At the HSE06 fit to orders level, orthorhombic CrVO4 (Cmcm, No. 63) (transition: Néel) shows a mean-field Néel temperature T_N from HSE06 energy mapping of 48 K, a Weiss temperature θ from exchange constants fitted to HSE06 spin-configuration energies of -40 K, a magnon bandwidth W from a fit to HSE06 energies of magnetic configurations of 11 meV and a magnon velocity from HSE06 energy mapping of 3.3 km/s. At the DFT (r2SCAN) level, pyrite-type SiP2 shows a calculated band gap Eg of 0.00 eV. Experiment gives SiP2 (phase not stated) a band gap of 2.0 eV. According to DFT (r2SCAN), the (10-11) HoTa7O19 surface (P-6c2, No. 188) has a surface energy of 1.30 J/m2. At the r2SCAN+rVV10 level, the (102) surface of chalcopyrite CdSnAs2 (I-42d) shows a surface energy of 0.70 J/m2. According to DFT (r2SCAN), Zr3Al2N (P4132, No. 213) has a ρ of 5.64 g/cm^3, an E_compound − E_competing phases of 55 meV atom⁻¹, a cohesive energy of 5.81 eV/atom and a total DOS at the Fermi energy of 0.45 per eV per atom. According to DFT (r2SCAN), Y3Cu9Al2 (Immm, No. 71) has a formation energy of -0.28 eV/atom. At the DFT (r2SCAN) level, ZrSnTe4 (Cmc21, No. 36) shows a magnetization M of 0.00 μB per atom. According to G0W0@HSE06 with spin-orbit coupling, Hf2Bi (C2/m, No. 12) has an E_inv (G0W0, negative for inverted bands) of -0.88 eV and an energy margin of the topological classification (G0W0) of 0.03 eV. According to PBEsol+DMFT at 600 K with a fixed double counting, paramagnetic, Nb5V (C2/m) has a PM-state E_gap (DMFT) of 0.0 eV, a DMFT mass enhancement of 1.22, a DMFT Sommerfeld coefficient per mole of formula units of 26.3 mJ/(mol K²), a largest DMFT instantaneous local moment m_inst along the spin quantisation axis of 1.99 Bohr magnetons and a largest dynamically screened local magnetic moment along a single axis in the paramagnetic phase (DMFT) of 0.63 Bohr magnetons. According to DFT (r2SCAN), the (210) LiCaP surface (Pnma, No. 62) has a surface energy of 0.85 J/m2. According to PBEsol+DMFT at 600 K with a fixed double counting, Fe3Al3Si2 (P-1, No. 2) has a relative DMFT spectral weight of the magnetic ions at the poorer gap edge (taken as 0 for no gap or a gap set by a wide band) of 0.00 % and a mean persistent Fe moment (DMFT) of 0.36 Bohr magnetons. According to DFT-PBEsol, LaScGe (I4/mmm, No. 139) has a magnetization M of 0.00 μB per atom.